First-principles data

anatase (titania), Ni at the Ti position, charge +1, spin 1/2, about Cs symmetry, nucleus: Ti with 6 O at 1.81 to 2.17 Å, 2.17 Å from the atom with the most spin by PBEsol on HSE06 geometries (remark: hardly checked against measurements for such a metal; a lower, rearranged state exists) -> isotropic hyperfine parameter a for ⁴⁷Ti 1.76 MHz, axial component of the ⁴⁷Ti hyperfine tensor, (A∥ − a_iso)/2 0.11 MHz